First-principles data

Calculations on Hf2SiGe3 [C2] with r2SCAN yield an average distance from the Hf site to its 10 nearest neighbors of 2.865 angstrom.